Simulation summary

Calculations on AsCoNSr₂ (P4/mmm) with DFT-r2SCAN yield a formation energy of -0.82 eV/atom.
Calculations on Ag₂Au₂Pd₅ (P1̄) with DFT-r2SCAN yield an ε′(633 nm) of -7.3 and an imaginary part of the dielectric function at 633 nm of 18.
Calculations on CaGe₂Rh (Cmcm) with DFT-r2SCAN yield an electric field gradient Vzz at Ca of -2.13 ×10²¹ V/m², a (Vxx − Vyy)/Vzz at the Ca site of 0.77, an unsigned quadrupole coupling constant (QCC) of Ca of 2.10 MHz, a highest-frequency Ca NQR line of 0.422 MHz, an electric field gradient Vzz at Rh of -4.60 ×10²¹ V/m² and a (Vxx − Vyy)/Vzz at the Rh site of 0.10.
Calculations on CoSn₃Sr (I4mm) with DFT-r2SCAN yield a width of the hyperbolic frequency range of 0.00 eV and a mean interband ε″ (800–2500 nm) of 35.
With DFT-r2SCAN, we obtain for Ag₅Ba₂S₆Tm (C2/m) a me* (DOS) of 0.58 m0, an effective density of states in the conduction band at 300 K of 1.1e+19 cm⁻³, an energy separation to the next conduction band of 0.61 eV, an effective hole mass of 1.1 m0, a DOS effective mass m*_DOS (holes) of 1.1 m0 and a valence-band effective DOS at 300 K of 3e+19 cm⁻³.
Calculations on Cr2SeSCl2 (Pmm2) with r²SCAN+rVV10 yield a magnetic moment of 1.00 μB per atom.
With r²SCAN+rVV10, we obtain for As₂Ba₆I₃Rh (C2/m) an occupation n_5p per Ba atom of 6.0, a band center ε_5p − E_VBM of occupied Ba states of -12.81 eV, an occupation n_4d per Rh atom of 9.2, a band center ε_4d − E_VBM of occupied Rh states of -0.50 eV, an occupation n_4s per As atom of 1.8 and a band center ε_4s − E_VBM of occupied As states of -8.27 eV.
With DFT-r2SCAN, we obtain for Al₉Ir₂Sr (I4₁/amd) a shortest Ir–Al distance of 2.60 Å and a shortest Sr–Al distance of 3.35 Å.
Calculations on NbCo2Cu (P4/mmm) with DFT-r2SCAN yield a mean net atomic charge of Nb from Bader analysis of 1.14 e, a mean net atomic charge of Co from Bader analysis of -0.41 e and a mean net atomic charge of Cu from Bader analysis of -0.31 e.
With r²SCAN+rVV10, we obtain for C₃₀H₃₆B₂O₄ (P1̄) a formation energy of -0.24 eV/atom.
Calculations on Mg3In3Sn2 (Pmmm) with DFT-r2SCAN (remark: metallic, and in good metals electrons carry most of the heat) yield a B/G of 8.74, a longitudinal elastic wave velocity (vl) of 3.09 km s⁻¹, a shear-wave speed cs of 0.97 km s⁻¹, a vm of 1.11 km s⁻¹, a θ_Debye of 115 K and a κph,min of 0.34 W/(m·K).
Calculations on B₂Fe₅Nb₂V (P4/mbm) with DFT-r2SCAN yield a second-order elastic constant C11 of 414 GPa, a second-order elastic constant C12 of 122 GPa, a second-order elastic constant C13 of 108 GPa, a second-order elastic constant C33 of 227 GPa, a second-order elastic constant C44 of 154 GPa and a second-order elastic constant C66 of 166 GPa.